DFT results

Cleavage fracture on a (111) plane decorated with In_Cu substitutional defects in copper (Cu) [Fm-3m] (In areal density 6.03 nm⁻², i.e. 1 per 3 in-plane primitive cells, uncharged cell, interlayer spacing 2.06 Å at the cut) was studied in PBEsol on rescaled r2SCAN geometries (remark: the same calculation in r2SCAN missed its lab check), where its change in relaxed work of separation per In atom (bulk-to-surface segregation energy, negative if embrittling) equals -1.22 eV and its relative change in relaxed W_sep vs. the pure crystal equals -36.2 %.